DFT results

Q: What does TASK give for an O vacancy with added 2 H near the interface of amorphous HfO2 on amorphous In3GaZn2O8 (0.5 Å into the amorphous In3GaZn2O8 from interface 2) (remark: one site in one model; one charge is only metastable; the glass itself may hold the carrier; the same calculation in HSE06 missed its lab check)?
A: The trap energy E$_{T}$ − E$_{V}$ for the +2/0 transition, with respect to the a-In$_{3}$GaZn$_{2}$O$_{8}$ valence band is 2.44 eV.

Task: estimate the TASK result for oxygen vacancy with 2 incorporated hydrogen atoms near the interface of amorphous Al$_{2}$O$_{3}$ on amorphous In$_{3}$GaZn$_{2}$O$_{8}$ (d$_{int}$ = 0.4 Å (in a-Al$_{2}$O$_{3}$, from interface #1)) (remark: one site in one model; one charge is only metastable; the passivant doesn't stay bonded at the defect; the same calculation in HSE06 missed its lab check).
Answer: trap energy E$_{T}$ − E$_{V}$ for the +4/+3 transition, with respect to the a-In$_{3}$GaZn$_{2}$O$_{8}$ valence band 3.97 eV and trap energy E$_{T}$ − E$_{V}$ for the +3/+2 transition, with respect to the a-In$_{3}$GaZn$_{2}$O$_{8}$ valence band -0.52 eV